DFT results

DFT-PBE run on Fe3CoAu2 in P3m1 (remark: doubtful: it includes the strain energy of another functional's geometry) finished: ΔEf = 0.2 eV per atom